First-principles data

| formula | system | theory | remark | result |
|---|---|---|---|---|
| clean (111) surface of iridium | I atom (bonded to Hf, and to 3 Ir of the surface) of intact adsorbed HfI4, coverage 0.98 × 10¹⁴ cm⁻² | r2SCAN ΔSCF on r2SCAN+rVV10 geometries | not checked against measurements; partly dissociated, with a bond stretched by over 18%; at best metastable, as a reacted form is lower | ΔEB(I 3d5/2) relative to Hf-bonded I in HfI₄ gas with the surface's pre-adsorption work function added -0.76 eV; initial-state component of the I 3d5/2 binding energy shift with respect to I bound to Hf in gaseous HfI₄, vacuum-referenced by adding the adsorbate-free surface's work function 2.10 eV; final-state contribution to the I 3d5/2 core-level shift relative to I bonded to Hf in gas-phase HfI₄, with the work function of the adsorbate-free surface added -2.86 eV |
| hydroxylated α-Al₂O₃(0001) surface with 15.3 bridging OH groups per nm² | I atom (bonded to Zr; accepting 2 H bonds from O; one of 4 alike) of intact adsorbed ZrI4, coverage 0.73 × 10¹⁴ cm⁻² | PBEsol ΔSCF on r2SCAN+rVV10 geometries | not checked against measurements | I 3d5/2 core-level shift (CLS) from the line of I bound to Zr in gas-phase ZrI₄ -3.26 eV |
| amorphous SiO2 with 4.1 Si-CH3 per nm² | I atom (bonded to Si of the surface) of reacted HfI4 (split into HfI3 (on O) and I (on Si)), coverage 0.69 per nm² | r2SCAN ΔSCF on r2SCAN+rVV10 geometries | not checked against measurements; one small patch, and a learned potential made the glass; other products may be lower | I 3d5/2 core-level shift (CLS) from the line of I bound to Hf in gas-phase HfI₄ -1.34 eV; I 3d5/2 initial-state shift vs. Hf-bound I in HfI₄(g) -0.92 eV; final-state contribution to the I 3d5/2 core-level shift relative to I bonded to Hf in gas-phase HfI₄ -0.42 eV |
| clean (111) surface of copper | I atom (bonded to 3 Cu of the surface) of reacted SiH2I2 (split into H2ISi (on Cu) and I (on Cu)), coverage 1.14 × 10¹⁴ cm⁻² | PBEsol ΔSCF on r2SCAN+rVV10 geometries | not checked against measurements; other products may be lower | ΔEB(I 3d5/2) relative to Si-bonded I in SiH₂I₂ gas with the surface's pre-adsorption work function added -2.28 eV |
| clean (110) surface of molybdenum | I atom (bonded to Hf, and to Mo of the surface) of intact adsorbed HfI4, coverage 0.89 × 10¹⁴ cm⁻² | RPBE ΔSCF on r2SCAN+rVV10 geometries | not checked against measurements; partly dissociated, with a bond stretched by over 18% | ΔEB(I 3d5/2) relative to Hf-bonded I in HfI₄ gas with the surface's pre-adsorption work function added -1.76 eV |
| bare NiAl(110) | I atom (bonded to Ni and Al of the surface) of reacted SiI4 (split into Si (on Al and Ni) and 4 × I (on Al and Ni)), coverage 1.08 per nm² | PBEsol ΔSCF on r2SCAN+rVV10 geometries | not checked against measurements; other products may be lower | ΔEB(I 3d5/2) relative to Si-bonded I in SiI₄ gas with the surface's pre-adsorption work function added -2.36 eV |
| (100)-oriented Si₀.₅Ge₀.₅ with a bare surface (tilted dimers, p(2×2) superstructure) | I atom (bonded to Si of the surface) of reacted SiH2I2 (split into H2ISi (on Ge and Si) and I (on Si)), coverage 0.82 × 10¹⁴ cm⁻² | r2SCAN ΔSCF on r2SCAN+rVV10 geometries | not checked against measurements; one random arrangement of the alloy; other products may be lower | I 3d5/2 core-level shift (CLS) from the line of I bound to Si in gas-phase SiH₂I₂ -2.09 eV; I 3d5/2 initial-state shift vs. Si-bound I in SiH₂I₂(g) -0.02 eV; final-state contribution to the I 3d5/2 core-level shift relative to I bonded to Si in gas-phase SiH₂I₂ -2.07 eV |
| hydroxylated monoclinic HfO2(-111), with 2.3 terminal OH and 2.3 bridging OH per nm² | I atom (bonded to Hf of the surface; accepting an H bond from O) of reacted HI (split into I (on Hf) and H (on O)), coverage 0.76 per nm² | PBEsol ΔSCF on r2SCAN+rVV10 geometries | not checked against measurements; other products may be lower | I 3d5/2 core-level shift (CLS) from the line of I bound to H in gas-phase HI -3.83 eV |
| adsorbate-free Si(100) with buckled Si-Si dimers in a p(2×2) arrangement | I atom (bonded to Hf; one of 2 alike) of intact adsorbed HfI4, coverage 0.85 × 10¹⁴ cm⁻² | r2SCAN ΔSCF on r2SCAN+rVV10 geometries | not checked against measurements | I 3d5/2 core-level shift (CLS) from the line of I bound to Hf in gas-phase HfI₄ -2.29 eV; I 3d5/2 initial-state shift vs. Hf-bound I in HfI₄(g) -0.70 eV; final-state contribution to the I 3d5/2 core-level shift relative to I bonded to Hf in gas-phase HfI₄ -1.59 eV |
| Ru(0001), with a quarter layer of O in hcp hollows (2×2) | I atom (bonded to 3 Ru of the surface; one of 3 alike) of reacted SiI4 (split into ISi (on O and Ru) and 3 × I (on Ru)), coverage 0.99 per nm² | r2SCAN ΔSCF on r2SCAN+rVV10 geometries | not checked against measurements; other products may be lower | ΔEB(I 3d5/2) relative to Si-bonded I in SiI₄ gas with the surface's pre-adsorption work function added -1.63 eV; initial-state component of the I 3d5/2 binding energy shift with respect to I bound to Si in gaseous SiI₄, vacuum-referenced by adding the adsorbate-free surface's work function 1.09 eV; final-state contribution to the I 3d5/2 core-level shift relative to I bonded to Si in gas-phase SiI₄, with the work function of the adsorbate-free surface added -2.72 eV |
| clean amorphous InGaZnO₄ | I atom (bonded to Si, and to In of the surface) of intact adsorbed SiH2I2, coverage 0.86 × 10¹⁴ cm⁻² | PBEsol ΔSCF on r2SCAN+rVV10 geometries | not checked against measurements; one small patch, and a learned potential made the glass; at best metastable, as a reacted form is lower | I 3d5/2 core-level shift (CLS) from the line of I bound to Si in gas-phase SiH₂I₂ -0.45 eV |
| bare (110) face of RuAl | I atom (bonded to Hf, and to 2 Ru of the surface; one of 2 alike) of intact adsorbed HfI4, coverage 1.00 × 10¹⁴ cm⁻² | r2SCAN ΔSCF on r2SCAN+rVV10 geometries | not checked against measurements; partly dissociated, with a bond stretched by over 18% | ΔEB(I 3d5/2) relative to Hf-bonded I in HfI₄ gas with the surface's pre-adsorption work function added -1.69 eV; initial-state component of the I 3d5/2 binding energy shift with respect to I bound to Hf in gaseous HfI₄, vacuum-referenced by adding the adsorbate-free surface's work function 0.71 eV; final-state contribution to the I 3d5/2 core-level shift relative to I bonded to Hf in gas-phase HfI₄, with the work function of the adsorbate-free surface added -2.40 eV |